polar o-phase (Pca21) HfO2 (001) film with 6 layers of metal ions and vacuum on both sides, polar axis c, 1×2 cell, with 2 × (OH⁻ added on the positive face and H⁺ added on the negative face), doped with 2 In for Hf and 1 O vacancy per 52 Å² cell, dopants in the outermost cation layer at the polarization's positive face
functional: one-shot HSE06 on r2SCAN+rVV10 orbitals and geometries
remark: the same calculation in r2SCAN+rVV10 missed its lab check; includes a lasting rearrangement of the host
segregation energy from the film's middle (negative if favorable): -0.116 eV per In

fluorinated bixbyite In2O3(111) with 3.4 F/nm², reaction In* + F* + Si(CH3)3(OCH3)(g) → In(OCH3)* + SiF(CH3)3(g) at a top In atom (originally bonded to 3 O and 3 F), 1.78 nm² cell
functional: r2SCAN+rVV10
remark: not checked against measurements
reaction energy for uptake of the ligand: -0.50 eV

uncovered (110) face of tungsten, F atom (bonded to 2 W of the surface) of the adsorbed product of the step WF6 → WF5* + F*, coverage 0.88 per nm²
functional: PBEsol ΔSCF on r2SCAN+rVV10 geometries
remark: not checked against measurements; the product may have lower forms
F 1s XPS chemical shift referenced to F bonded to W in the free WF6 molecule after addition of the adsorbate-free surface's work function: -3.97 eV

SiCH3* dissociation to CH3* + Si* on C/Mo(110) with 12.5 C atoms/nm², 1.12 nm² cell
functional: r2SCAN+rVV10//rev-vdW-DF2
remark: not checked against measurements; the surface itself rearranges; the layer rearranges into a lower form than its reference; an adsorbed state may be short-lived; the layer has a lower arrangement that the search missed; may include a further rebuilding of the surface
reaction energy at infinite separation of the adsorbed species: -0.53 eV